Within GGA-PBEsol, Cl1 Cs4 F1 Ga2 H8 (I4/mmm) is found to have a formation energy from the elements of -0.55 eV atom⁻¹.